Simulation summary

triclinic C12H9ClN4OS (P-1, triclinic) / r2SCAN+rVV10 / m_e* 3.40 m₀
cubic TiMnPtAl (F-43m, cubic) / r²SCAN / m_e* 1.10 m₀
orthorhombic MgMnO(AsO4) (P2_12_12_1, orthorhombic) / r2SCAN+U / m_e* 1.20 m₀
monoclinic Tl2AgICl6 (C2/m, monoclinic) / r2SCAN+rVV10 / m_e* 0.49 m₀
K2PtI2Br4 (I4/mmm) / r2SCAN+rVV10 / m_e* 0.41 m₀
tetragonal Cs3Mn2Cl7 (I4/mmm, tetragonal) / r2SCAN+U+rVV10 / m_e* 1.30 m₀
Cs2NaErF6 double perovskite / r²SCAN / m_e* 0.46 m₀
orthorhombic NaCrU2O8 (Cmmm, orthorhombic) / r2SCAN+U / m_e* 8.10 m₀
orthorhombic Ca3Sn2S7 (Ima2, orthorhombic) / r2SCAN+rVV10 / m_e* 2.40 m₀
PbFe(TeO3)2 (C2/c) / r2SCAN+U+rVV10 / m_e* 1.00 m₀
tetragonal CeOF2 (P4/mmm, tetragonal) / r²SCAN / m_e* 15.00 m₀
orthorhombic Rb2NaInO3 (Cmme, orthorhombic) / r²SCAN / m_e* 0.36 m₀
tetragonal Na2LiAsSe4 (I-4, tetragonal) / r2SCAN+rVV10 / m_e* 0.72 m₀
SbSeS5 (P1) / r2SCAN+rVV10 / m_e* 0.92 m₀
rhombohedral NaCoAsO4 (R-3, rhombohedral) / r2SCAN+U / m_e* 0.45 m₀
CdZn4Se5 (R3m) / r²SCAN / m_e* 0.13 m₀
cubic Rb3CeF6 (Fm-3m, cubic) / r2SCAN+U / m_e* 0.56 m₀
A-site-ordered perovskite HoCu3Fe4O12 (Im-3, cubic) / r2SCAN+U / m_e* 13.00 m₀
monoclinic RbAlS3 (Cc, monoclinic) / r2SCAN+rVV10 / m_e* 2.30 m₀
triclinic HgAuO2 (P-1, triclinic) / r²SCAN / m_e* 0.52 m₀
monoclinic Li3Ca2TaO6 (C2/m, monoclinic) / r²SCAN / m_e* 1.80 m₀
orthorhombic CsEr3Se5 (Pnma, orthorhombic) / r2SCAN+rVV10 / m_e* 0.47 m₀
orthorhombic CoAsO4 (Imma, orthorhombic) / r2SCAN+U / m_e* 1.30 m₀
monoclinic Rb2Er2PaTe6 (C2/m, monoclinic) / r2SCAN+rVV10 / m_e* 2.60 m₀
C2H2Cl2N2PbS2 (P212121) / r2SCAN+rVV10 / m_e* 5.80 m₀
C14H16O3S (P-1) / r2SCAN+rVV10 / m_e* 7.20 m₀
triclinic C17H12N2 (P-1, triclinic) / r2SCAN+rVV10 / m_e* 5.90 m₀
C10H10Ag3N3O12S2 (Pc) / r2SCAN+rVV10 / m_e* 6.10 m₀
trigonal KNaMoBr6 (P-31c, trigonal) / r2SCAN+U+rVV10 / m_e* 1.70 m₀
hexagonal KAs4O6I (P6/mmm, hexagonal) / r2SCAN+rVV10 / m_e* 0.66 m₀
triclinic KUI2Br8 (P-1, triclinic) / r2SCAN+rVV10 / m_e* 3.80 m₀
cubic LiScPdSn (F-43m, cubic) / r²SCAN / m_e* 0.91 m₀